[RPBE//r²SCAN+rVV10] α-cristobalite SiO2(101) surface with 4.9 single silanol groups/nm², reaction O-TaCl4* + H2 → O-TaHCl3* + HCl (co-reactant's ligand exchange; following O-H* + TaCl5 → O-TaCl4* + HCl; the grafted Ta is bonded to one O and one OH of the surface), 1.63 nm² supercell (remark: not checked against measurements): adsorption energy before reaction (negative if bound) = -0.04 eV, reaction energy (from the separated reactants to the separated products) = 0.72 eV, reaction energy (from the separated reactants to the separated products, at the best site found) = 0.83 eV, reaction energy (from the separated reactants to the adsorbed products, before desorption) = 0.85 eV, desorption energy of the gaseous product = -0.12 eV